Simulation summary

## monoclinic Ta2NiSi2 in C2/m
PBEsol+DMFT results
calculated bandgap: 0.00 eV

## orthorhombic Pb4CdTe5 in Immm
HSE06 hybrid DFT results
calculated bandgap: 0.52 eV

## tetragonal MgPdAu6 in I4/mmm, (100) face, 8.0 Å thick layer
DFT (PBEsol) results
surface energy per unit area: 1.34 J/m2

## triclinic La2ScFeO6 in P-1, neutral O interstitial (O_i), 30-atom supercell
HSE06 hybrid DFT results
remark: not the ground state
calculated energy gap between occupied and unoccupied states: 3.344 eV
net μ_spin per cell: 15 Bohr magnetons
maximum site-projected spin moment: 4.149 Bohr magnetons